Computed values

formula; space group; theory; cell volume per atom [Å^3/atom]
Hf2Co3Al intermetallic; P63/mmc, #194; r2SCAN; 13.9
cobalt gallium germanide (Co3GaGe3); P-1, #2; r2SCAN; 13.6